When MoO2Cl2 adsorbed on a full inhibitor layer of (dimethylamino)trimethylsilane (bound by SiMe3(NMe2) + H* → SiC3H9* + C2H7N; 3.4 per nm²) on amorphous TiO$_2$ with 4.1 OH/nm² (cell footprint 1.46 nm²) is calculated with HSE06-D3(BJ)//r²SCAN+rVV10 (remark: not checked against measurements; one patch of a glass that a learned potential made), the E$_{ads}$ of the molecule (negative = bound) is -0.62 eV.
We ran DFT-r2SCAN on a complex of Pt on a lattice site and H in an interstitial position in c-Si (charge -1, C1 but nearly Cs symmetry, local vibrational mode: the 2nd highest of 3, a bend or wag of H across its bond to Pt) (remark: the ground state's spin is unsure) and found that its mode kinetic energy fraction on the defect H is 0.96 and its angle between ⟨110⟩ and the displacement of the defect H atom is 23 deg.
When a Si atom (bonded to 3 O at 1.63 to 1.64 Å and 1 Si at 2.42 Å; 1.4 Å from the defect's centre; 3.9 Å into the amorphous SiO2 from the interface) at an O vacancy (charge 0; 3.1 Å into the amorphous SiO2 from the interface) in a stack of SiO$_2$-covered Si(001) is calculated with r²SCAN ΔSCF on HSE06 geometries (remark: atoms' shifts narrowly missed their lab check; one small model of the interface; the frozen core made Si's shifts 12% too large in test molecules), the Si 2p core-level shift relative to the same atom in the defect-free structure is -0.75 eV.
We ran r²SCAN+rVV10 on the reaction Zr(NMe2)4 → C8H23N4Zr* + H* (by C-H scission, on the surface's metal atoms; Zr(NMe2)4 = tetrakis(dimethylamido)zirconium) at a full inhibitor layer of bis(dimethylamino)dimethylsilane (bound by SiMe2(NMe2)2 → SiC4H12N* + C2H6N*; 1.1 per nm²), less one molecule per cell, on bare TiN(100) (1.78 nm² cell) (remark: its electronic state is in doubt) and found that its C–H distance between the reacting atoms in the transition state is 1.54 Å, its H–Ti distance between the reacting atoms in the transition state is 2.11 Å and its C–Ti distance between the reacting atoms in the transition state is 3.40 Å.
When an O atom (in C4O4W; bonded to C; one of 2 alike) of reacted W(CO)6 (split into C4O4W (on Al and Ru) and 2 × CO (on Ru)) on bare RuAl(110) (coverage 1.00 per nm²) is calculated with RPBE ΔSCF on r²SCAN+rVV10 geometries (remark: its lab check passed, but had no case like this; other products may be lower; a charge-transfer final state, so the main line may lie higher), the O 1s core-level binding energy relative to E$_F$ (calibrated against one experimental peak) is 531.98 eV.
We ran rev-vdW-DF2 on NbP (I41md) (remark: not checked against measurements) and found that its harmonic formation enthalpy at 298 K relative to solid Nb and black P is -1.039 eV atom⁻¹.
When a complex of a N dopant on an O site and a Sn dopant on a Si site in low quartz (SiO$_2$) (charge 0, spin 1/2, about C1 symmetry, nucleus: O with 2 Si at 1.61 Å, 3.01 Å from the atom with the most spin) is calculated with r²SCAN on HSE06 geometries, the ¹⁷O nuclear quadrupole coupling e²Qq/h is -5.33 MHz and the ∫(ρ↑ − ρ↓) dV over the atom's Voronoi cell is 0.006 electrons.
We ran DFT-r2SCAN on F on O's site in amorphous InGaZnO4 of low density (4.75 g/cm³) (charge +1, as a fluoride ion, with F bonded to Ga at 1.95 Å, Ga at 1.95 Å, Zn at 2.27 Å) (remark: a learned potential made the glass) and found that its highest harmonic wavenumber of the defect with the host atoms frozen is 407 1/cm and its Bader charge of that F is -0.78 e.
We ran r²SCAN+rVV10 on CH$_3$ adsorbate on dimerized Si$_{0.5}$Ge$_{0.5}$(100), 2×1 reconstruction, every dimer atom carrying exactly one H (intact molecule, surface coverage 0.82 nm^-2) (remark: not checked against measurements; one random arrangement of the alloy; at best metastable, as a reacted form is lower in r2SCAN+rVV10; a bond of the surface opens) and found that its electronic adsorption energy ΔE$_{ads}$, exothermic negative is -1.21 eV.
We ran DFT-r2SCAN on interstitial O at the coincidence interface of tetragonal MoSi2(110) with β-Si3N4(0001) (one solute atom per 0.53 nm², matched at 3:1 surface cells, rotated by 29.9°, Si3N4 strained by 3.1% and 2.8%) (remark: this method missed its lab check; an idealized interface, with no sites tried inside the Si3N4; the fracture surfaces are metastable) and found that its change in ideal work of separation per segregant atom, Rice-Wang thermodynamic model, segregant on the MoSi$_2$ fracture surface (negative if embrittling) is -0.50 eV and its ΔW$_{sep}$ (solute on the MoSi$_2$ fracture surface) is -0.15 J m-2.
We ran transition-state theory on optB88-vdW//r²SCAN+rVV10 on the reaction Ru(tmm)(CO)3 → C7H5O3Ru* + H* (by C-H scission; Ru(tmm)(CO)3 = tricarbonyl(trimethylenemethane)ruthenium) at a full inhibitor layer of butanal (bound by butanal → C4H7O* + ½ H2; 5.9 per nm²), less one molecule per cell, on pristine Mo(110) (surface cell area 1.54 nm², p = 10 Pa) (remark: not checked against measurements; an unconfirmed saddle; the inhibitors move aside, over an unknown barrier; with estimated vibrations) and found that its Arrhenius activation energy at 250 °C, relative to the adsorbed state is 1.81 eV, its common logarithm of the forward reaction rate coefficient (per second, from the adsorbed state) at 250 °C is -6.8, its log k$_b$ (base 10, backward reaction, s⁻¹) at 250 °C is -5.7 and its log10 γ (γ = reaction probability per collision) at 250 °C is -20.8.
When the gas-phase dissociative ionization e⁻ + InH2(NHMe) → InH(NHMe)⁺ + H + 2 e⁻ is calculated with r²SCAN-D4//ωB97X-D3(BJ) (remark: not checked against measurements), the thermochemical reaction threshold ΔE(0 K) is 9.57 eV.
When interstitial oxygen in an amorphous Ta$_2$O$_5$ stack between TiN(001) electrodes (at a depth of 2.2 Å into the electrode from interface 1, 8.6×10¹³ cm⁻²) is calculated with DFT-r2SCAN (remark: one site in one model; the defect moves or rebonds away from this site), the length of the shortest bond formed by the O atom, with Ti is 2.15 Å and the atoms-in-molecules (AIM) net charge on the oxygen atom is -1.43 e.
When the gas-phase protolysis MoOF4 + HN(CH3)2 → MoO(N(CH3)2)F3 + HF is calculated with ωB97X-D3(BJ), the entropy change from separated reactants to the transition state on the singlet potential energy surface at 298 K and 1 bar is -164.9 J/(mol K) and the zero-point energy of the singlet transition state relative to the separated reactants is -2.7 kJ mol⁻¹.
We ran RPBE on r²SCAN geometries on Ru on W's site in WC (P-6m2) (rich limits set by the pure elements or spontaneous vacancies, ignoring other compounds) (remark: not checked against measurements) and found that its dissolution energy of Ru from bulk Ru (W-rich) is 1.15 eV and its dissolution energy of Ru from bulk Ru (C-rich) is 0.75 eV.
We ran PBEsol on HSE06 geometries on a complex of a C dopant on an O site and a N dopant on an O site in alpha-Al$_2$O$_3$ (charge +1, spin 1, about C1 symmetry, nucleus: Al with 4 O at 1.75 to 2.18 Å, 1 N at 1.90 Å and 1 C at 2.02 Å, 2.02 Å from the atom with the most spin) (remark: the ground state is unsure) and found that its ∫(ρ↑ − ρ↓) dV over the atom's Voronoi cell is 0.066 electrons.
We ran r²SCAN on HSE06 geometries on a N dopant on an O site in cassiterite (SnO$_2$) (charge +3, spin 1, about C1 symmetry, nucleus: N with 1 O at 1.27 Å and 1 Sn at 2.22 Å, part of the defect and with the most spin) (remark: this charge is never the stable one) and found that its e²Qq/h (¹⁴N) is 2.18 MHz and its ∫(ρ↑ − ρ↓) dV over the atom's Voronoi cell is 1.220 electrons.
When HCOOH(ads) → COOH(ads) + H(ads) on the Ni(111) surface is calculated with r²SCAN+rVV10//rev-vdW-DF2 (remark: not checked against measurements), the reaction energy relative to isolated adsorbed species, without coadsorbate interactions is -0.50 eV.
We ran DFT-PBEsol on Zn/Hf co-substituted wurtzite AlN with cation-site fractions of 4.17% Zn and 4.17% Hf (zero stress, single Al$_{44}$Zn$_2$Hf$_2$N$_{48}$ SQS, lowest-energy unconstrained switching path found, 48 f.u. reversed) (remark: not checked against measurements) and found that its polarisation switching barrier is 82.8 meV per formula unit.
When an Y dopant on a Hf site in baddeleyite-type HfO$_2$ (charge -1, atom: Hf with 7 O at 2.03 to 2.25 Å, 3.3 Å from the defect) is calculated with DFT-r2SCAN, the net Bader charge on Hf in the ground state is 2.64 e and the change in Hf Bader charge relative to the perfect crystal is -0.01 e.
We ran DFT-r2SCAN on an O atom (bonded to 2 Ga; to 2 Ga and 1 Zn without the defect; 2.51 Å from the defect) at an O vacancy holding two H (charge 0; as two H on metals; the missing O was bonded to 1 In and 2 Ga; nearest metals Ga at 1.8 Å, In at 2.1 Å, Ga at 2.5 Å, Zn at 3.3 Å and Ga at 3.4 Å) in amorphous 2:3:1 indium-gallium-zinc oxide (remark: not checked against measurements; a learned potential made the glass; with the core hole its sign may differ) and found that its O 1s binding energy shift without final-state effects, relative to the O average in the defect-free film is -0.57 eV and its change in the atom's initial-state O 1s binding energy on introducing the defect is -0.01 eV.
When the F⁻ + C$_2$HF$_3$⁺ ion-pair channel of gas-phase CHF$_2$CF$_2$ under electron impact (parent molecule: 1,1,2,2-tetrafluoroethyl radical) is calculated with CCSD(T)//ωB97X-D3(BJ) (remark: not checked against measurements), the thermochemical reaction threshold ΔE(0 K) is 9.23 eV.
When the aqueous complex-formation reaction Bi(HO$_2$)$_2$(H$_2$O)$_4$⁺ + HO$_2$⁻ = Bi(HO$_2$)$_2$(H$_2$O$_2$)(OH)⁰ + 3 H$_2$O (ligand, in any protonation state: peroxide) is calculated with ωB97M-V/SMD//B3LYP-D4 with no outer waters (remark: this method missed its lab check; the method's mean absolute error on like measurements is 8.1 log units), the log K for binding at 25 °C is 17.7 and the Δ$_r$G° at 25 °C is -100.8 kJ mol⁻¹.
We ran transition-state theory on r²SCAN+rVV10 with PBEsol's prefactor on a single Cu adatom at a B step (with a triangular microfacet) of Pt(111) (remark: this method missed its lab check on barriers; the slab's magnetism may be an artefact) and found that its intralayer hop rate per path on the terrace, 25 °C is 2e+09 s⁻¹, its intralayer hop rate per path on the terrace, 100 °C is 8.5e+09 s⁻¹, its intralayer hop rate per path on the terrace, 250 °C is 4.3e+10 s⁻¹ and its intralayer hop rate per path on the terrace, 400 °C is 1.1e+11 s⁻¹.